Simulation summary

Formula; Symmetry; System; Theory; Calculated band gap [eV]
BaTi2Nb2O6; P4/mmm; -; HSE; 0.00
tetragonal AgCd2AlSe4; I-42m; -; HSE; 1.85
orthorhombic Ca3Pd3Al; Cmcm; -; r²SCAN; 0.00
Y2Si2O7; P21/c; -; HSE; 7.03
triclinic Mg7GaV8O16; P-1; -; r2SCANh; 0.84
tetragonal AgZn2InTe4; I-4; -; an optimally tuned hybrid with spin-orbit coupling; 1.29
MgVO3; R-3; -; HSE; 3.09
cubic V6GaSn; Pm-3; -; r²SCAN; 0.00
Hf7Sn8TaF48; I4/mmm; -; r2SCAN0; 3.57
orthorhombic Al7HfTa16O48; Fmmm; -; r2SCANh; 1.12
MgCdSi2As4; I-4; start: r²SCAN; GW (G0W0 from r2SCAN); 2.09
trigonal Ti16B; P-3m1; ISPIN = 1; r²SCAN; 0.00